Q: What does r2SCAN meta-GGA give for the Mg-Ti-Ir compound Mg2Ti2Ir3 (space group R-3m, #166)?
A: The bulk modulus K is 139 GPa.

Q: What does r2SCAN meta-GGA give for Pt3GeBi2 (space group Cmcm, #63)?
A: The Fermi-level density of states g(EF) in the presence of SOC is 0.39 per eV per atom.

Q: What does r2SCAN meta-GGA give for Zr4NbAu3 (space group P4/mmm)?
A: The dNN(Zr–Nb) is 2.93 Å and the dNN(Zr–Au) is 2.94 Å.

Task: estimate the HSE06 hybrid DFT result for Li2UN2 (space group P-3m1).
Answer: calculated smallest valence-to-conduction band separation at the same k-point 2.03 eV